MoTa₂V₃C₃ (P3m1, #156); PET-OMat-S (machine-learned potential); lowest zone-center optical phonon frequency (negative if imaginary) 49.69 1/cm
PtO2 (P63mc), +1% biaxial strain in the (0001) plane; rev-vdW-DF2; lowest zone-center optical phonon frequency (negative if imaginary) 32.42 1/cm; mean κ_lat (T = 300 K) 229.5 W/m·K; lattice thermal conductivity perpendicular to the c axis at 300 K 342.5 W/m·K; average lattice thermal conductivity of the isotopically pure crystal at 300 K 244.4 W/m·K
ZnSiAs₂ (R3m, #160), at 3 GPa; PET-OMat-S (machine-learned potential); lowest zone-center optical phonon frequency (negative if imaginary) 53.10 1/cm
Sc₂ZrIn (P4/mmm, #123), under biaxial strain of +1% in the (001) plane; PET-OMAD-S (machine-learned potential) (remark: doubtful: it relaxed to a cell whose proportions differ from the given one's by over 8%); lowest zone-center optical phonon frequency (negative if imaginary) 95.71 1/cm
Cs₃SO₄H (P-43m, #215); r2SCAN meta-GGA; lowest zone-center optical phonon frequency (negative if imaginary) -30.63 1/cm
InGaZnO₄ (R3m, #160); PET-MAD-S 1.6 (machine-learned potential); lowest zone-center optical phonon frequency (negative if imaginary) 90.57 1/cm
Ni₂Ga₂Al (P-3m1, #164); HSE06 hybrid DFT; lowest zone-center optical phonon frequency (negative if imaginary) 155.7 1/cm
In4Ga2As3Sb3 (P3m1), +1% uniaxial strain along [1-100]; r2SCAN meta-GGA; lowest zone-center optical phonon frequency (negative if imaginary) 25.60 1/cm